Within r2SCAN, from the optical spectrum, hexagonal CaMgGa in P6̄2m, #189 is found to have a plasma frequency ωp of the free electrons of 4.12 eV.